Computed values

Task: estimate the r2SCAN result for a Ge dangling bond backed by two Si and one Ge near the interface of SiO2 on relaxed Si0.75Ge0.25(001) (0.9 Å into the Si0.75Ge0.25 from interface 1, total charge +1, reaction: Ge-H → bare Ge + H in a nearby bond) (remark: one path at one site in one model; the products have a lower arrangement; only H's modes are counted; the same calculation in HSE06 missed its lab check).
Answer: zero-point correction to the forward barrier (with hydrogen) -0.058 eV, zero-point correction to the forward barrier (with deuterium) -0.041 eV, zero-point correction to the reverse barrier (with hydrogen) -0.063 eV, zero-point correction to the reverse barrier (with deuterium) -0.045 eV, zero-point correction to the reaction energy (with hydrogen) 0.005 eV and zero-point correction to the reaction energy (with deuterium) 0.003 eV

Task: estimate the r2SCAN result for an O vacancy near the interface of GeO2 on Ge(001) (5.1 Å into the amorphous GeO2 from interface 2, total charge 0, reaction: Ge-Ge + HF → Ge-F + H-Ge) (remark: one path at one site in one model; may include a change elsewhere in the stack; only H's modes are counted, with one too many at the saddle; not checked against measurements).
Answer: zero-point correction to the forward barrier (with hydrogen) -0.060 eV, zero-point correction to the forward barrier (with deuterium) -0.043 eV, zero-point correction to the reverse barrier (with hydrogen) -0.002 eV, zero-point correction to the reverse barrier (with deuterium) -0.001 eV, zero-point correction to the reaction energy (with hydrogen) -0.058 eV and zero-point correction to the reaction energy (with deuterium) -0.041 eV

Q: What does r2SCAN give for an O-site vacancy near the SiO2 (nitrided)/SiC (4H, polar faces) interface (2.3 Å into the amorphous SiO2 from interface 1, the Si face, (0001), of 4H-SiC against nitrided SiO2, total charge 0, reaction: among the atoms of Si-Si + HF, a step that breaks Si-Si and F-H and forms Si-H, Si-H and Si-F) (remark: one path at one site in one model; a more direct path may be much lower; only H's modes are counted, with one too many at the saddle; not checked against measurements)?
A: The zero-point correction to the forward barrier (with hydrogen) is -0.063 eV, the zero-point correction to the forward barrier (with deuterium) is -0.045 eV, the zero-point correction to the reverse barrier (with hydrogen) is -0.039 eV, the zero-point correction to the reverse barrier (with deuterium) is -0.027 eV, the zero-point correction to the reaction energy (with hydrogen) is -0.024 eV and the zero-point correction to the reaction energy (with deuterium) is -0.017 eV.

Task: estimate the r2SCAN result for a dangling bond of N3≡Ga• type near the SiO2 interface with both polar faces of GaN (0.7 Å into the GaN from interface 1, the Ga face, (0001), of GaN against SiO2, total charge 0, reaction: Ga• + H2S → Ga-SH + H) (remark: one path at one site in one model; a route with other bond changes is lower; the released atom ends up bonded, not free; more than one step, with one saddle converged; only H's modes are counted, with one too many at the saddle; not checked against measurements).
Answer: zero-point correction to the forward barrier (with hydrogen) -0.012 eV, zero-point correction to the forward barrier (with deuterium) -0.008 eV, zero-point correction to the reverse barrier (with hydrogen) -0.122 eV, zero-point correction to the reverse barrier (with deuterium) -0.087 eV, zero-point correction to the reaction energy (with hydrogen) 0.111 eV and zero-point correction to the reaction energy (with deuterium) 0.078 eV

Q: What does r2SCAN give for a near-interface Ga-O bond (regular, non-defective) in the Al2O3/GaN(0001) stack (0.1 Å into the amorphous Al2O3 from interface 1, the Ga face, (0001), of GaN against Al2O3, total charge 0, reaction: among the atoms of Ga-O + HF, a step that breaks Ga-O, Al-F, O-H and Al-F and forms Ga-F, O-H, O-Al and O-Al) (remark: one path at one site in one model; a more direct path may be much lower; only H's modes are counted; not checked against measurements)?
A: The zero-point correction to the forward barrier (with hydrogen) is -0.068 eV, the zero-point correction to the forward barrier (with deuterium) is -0.048 eV, the zero-point correction to the reverse barrier (with hydrogen) is -0.064 eV, the zero-point correction to the reverse barrier (with deuterium) is -0.045 eV, the zero-point correction to the reaction energy (with hydrogen) is -0.003 eV and the zero-point correction to the reaction energy (with deuterium) is -0.002 eV.